Q: What does r2SCAN molecular dynamics give for the Te PKA in antimony tritelluride (Sb<sub>2</sub>Te<sub>3</sub>) (tetradymite structure, 3 bonded Sb neighbours, 140-atom simulation cell, 0 K, lattice from r2SCAN+rVV10, PKA velocity along [-1 0.34 0.66 -0.45], misaligned 100° from the nearest bond direction, straight-line closest approach 1.7 Å to the Te atom 3.5 Å downstream)?
A: The maximum kinetic energy of any atom other than the PKA at a recoil energy of 6.91 eV is 1.5 eV, the maximum kinetic energy of any atom other than the PKA at a recoil energy of 8.29 eV is 2.1 eV, the maximum kinetic energy of any atom other than the PKA at a recoil energy of 9.95 eV is 2.7 eV, the maximum kinetic energy of any atom other than the PKA at a recoil energy of 11.9 eV is 3.5 eV, the maximum kinetic energy of any atom other than the PKA at a recoil energy of 14.3 eV is 4.2 eV and the maximum kinetic energy of any atom other than the PKA at a recoil energy of 15.7 eV is 4.6 eV.

Q: What does r2SCAN molecular dynamics give for the Ga PKA in hexagonal gallium(III) nitride (GaN) (No. 186) (wurtzite, coordinated by 4 N, 192-atom supercell at 0 K, recoil direction about 3° from [10-10] and 59° from the direction to a bonded neighbor, impact parameter 0.6 Å with the N atom 3.7 Å ahead)?
A: The maximum kinetic energy of any atom other than the PKA at a recoil energy of 11.9 eV is 2.5 eV, the maximum kinetic energy of any atom other than the PKA at a recoil energy of 14.3 eV is 2.6 eV, the maximum kinetic energy of any atom other than the PKA at a recoil energy of 17.2 eV is 2.4 eV, the maximum kinetic energy of any atom other than the PKA at a recoil energy of 20.6 eV is 2.8 eV, the maximum kinetic energy of any atom other than the PKA at a recoil energy of 24.8 eV is 3.5 eV and the maximum kinetic energy of any atom other than the PKA at a recoil energy of 29.7 eV is 4.2 eV.

Q: What does r2SCAN molecular dynamics give for the As PKA in cubic aluminium arsenide (AlAs) (No. 216) (4-fold coordinated by Al, 144 atoms in the cell, 0 K, knock-on direction ≈3° from [110] and 33° from an outward bond vector, As atom 4.0 Å ahead and 0.2 Å off that line)?
A: The maximum kinetic energy of any atom other than the PKA at a recoil energy of 20.6 eV is 4.5 eV, the maximum kinetic energy of any atom other than the PKA at a recoil energy of 24.8 eV is 6.0 eV, the maximum kinetic energy of any atom other than the PKA at a recoil energy of 29.7 eV is 8.7 eV, the maximum kinetic energy of any atom other than the PKA at a recoil energy of 32.6 eV is 10.3 eV and the maximum kinetic energy of any atom other than the PKA at a recoil energy of 35.7 eV is 12.2 eV.

Q: What does r2SCAN molecular dynamics give for a recoiling B atom in BN (F-43m) (bonded to 4 N, 184-atom cell at 0 K, kicked along [1 1 0.17], 28° from pointing at a bonded neighbour, on a line that passes 0.3 Å from the B atom 2.5 Å ahead)?
A: The maximum kinetic energy of any atom other than the PKA at a recoil energy of 42.8 eV is 8.2 eV, the maximum kinetic energy of any atom other than the PKA at a recoil energy of 46.9 eV is 8.7 eV and the maximum kinetic energy of any atom other than the PKA at a recoil energy of 51.4 eV is 9.7 eV.